Calculated properties

Crystal & Symmetry & Method & Calculated band gap [eV] \\
\hline
C$_8$H$_8$Cl$_2$O$_6$ & P2$_1$/c & HSE06 & 3.81 \\
Ba$_3$CuNb$_2$O$_9$ & C2/m & HSE06 & 3.51 \\